RbLiZnTeS (C2221) was studied in rSCAN (remark: doubtful: it includes the strain energy of another functional's geometry), where its mixing enthalpy with respect to I-4m2 RbLiZnTe2 and I-4m2 RbLiZnS2 equals 26.36 meV/atom.